Simulation summary

compound	case	functional	remark	reacting H-N distance at the transition state [Å]	reacting Hf-O distance at the transition state [Å]	reacting O-H distance at the transition state [Å]	reacting Hf-N distance at the transition state [Å]
OH-terminated amorphous SiO₂ (4.1 OH nm⁻²)	reaction O-H* + HfCp(NMe2)3 → O-Hf(C5H5)(NMe2)2* + HNMe2 (HfCp(NMe2)3 = (cyclopentadienyl)tris(dimethylamido)hafnium) at a full inhibitor layer of methanesulfonic acid (bound by MeSO3H + OH* → CH3SO3* + H2O; 3.4 per nm²), less one molecule per cell,, 1.45 nm² periodic slab model	r²SCAN+rVV10	an unconfirmed saddle; one patch of a glass that a learned potential made; the slab has a lower form	1.02	3.01	2.15	2.32
OH-terminated amorphous HfO₂ (6.7 OH nm⁻²)	reaction O-H* + Hf(NMe2)4 → O-Hf(NMe2)3* + HNMe2 (Hf(NMe2)4 = tetrakis(dimethylamido)hafnium) at a full inhibitor layer of hexafluoroacetylacetone (enol) (bound by Hhfac + OH* → C5HO2F6* + H2O; 2.5 per nm²), 1.19 nm² periodic slab model	r²SCAN+rVV10	a surface atom is drawn up, over an unknown barrier; an unconfirmed saddle; one patch of a glass that a learned potential made	1.41	2.69	1.11	2.21